DFT results

Crystal  Method  Distance to the nearest Rh atom (at the step's foot) [Å]  Bader charge (at the step's foot) [e]  Magnitude of its Hirshfeld spin moment (at the step's foot) [μB]
single Ti adatom at a close-packed step on the Rh(100) surface  GGA-PBEsol  2.41  1.26  0.00